When titanium replacing silver at the pure edge (1/2)⟨110⟩ dislocation in cubic Ag (Fm3̄m) (Burgers vector b = 1/2⟨110⟩, ξ = ⟨112⟩, glide on (111), linear defect density of 1 per 9.9 Å) is calculated with PBEsol, the shortest interatomic distance to Ti at the core is 2.78 angstrom, the Löwdin charge on Ti at the dislocation core is 0.11 e, the distance from the dislocation core center to the most stable site is 6.3 angstrom and the Voronoi excess volume of its most favourable core site before segregation is -1.3 %.
When substitutional Ti on the Ga site at the Ga-core 30° Shockley partial in cubic AsGa (F4̄3m) (Burgers vector 1/6⟨112⟩, line along ⟨110⟩, glide plane (111), core structure: glide set, with its core atoms paired along the line, one defect per 16.0 Å of line) is calculated with r2SCAN, the dNN(Ti), bulk, q = 0 is 2.51 angstrom, the Löwdin charge of Ti in the bulk, charge state 0 is 0.92 e, the Hirshfeld magnetic moment of Ti in the bulk in charge state 0 is 0.88 Bohr magnetons and the relaxation volume in the bulk, charge state 0 is 5.9 Å³.
We ran r2SCAN on interstitial Ti in a-SiCN:H with 21 at.% H (charge state +4, averaged over the lowest-energy site in each cell) (remark: this method missed its lab check; the glass is a bond-switching model; the guest binds to a flaw of the glass in some cells) and found that its first-neighbour distance of the Ti atom is 1.75 angstrom.